Simulation summary

## monoclinic K<sub>3</sub>MgCoBiO<sub>6</sub> in C2
LDA results
remark: doubtful: it includes the strain energy of another functional's geometry
formation energy per atom: -1.56 eV/atom

## MgAg2Al2 in C2/m, +3.6% biaxial strain in the (001) plane, other dimensions held
TASK results
near-Fermi-level density of states (DOS, window half-width ≈ 0.2 eV): 0.223 states/eV per atom